Calculated properties

Q: What does Meep, on r2SCAN+U with the gap of HSE06 give for the strontium nickel oxide SrNi<sub>4</sub>O<sub>8</sub> (C2/m, no. 12) (gap: HSE06, wavelength: 328, period: 90, width: 27, height: 135)?
A: The polarization extinction ratio (PER) of the wire grid at 328 nm is 10.9 dB and the optical transmission through the wire-grid polarizer (WGP) at 328 nm is 80 %.